{"formula": "Hf4Sn2CN", "sg": "P-3m1", "case": "on the lattice of Ti4Sn2CN", "xc": "DFT-PBEsol", "mean distance to the nearest neighbour [Å]": 2.333, "mean distance from the Hf site to its 3 nearest neighbours [Å]": 2.167}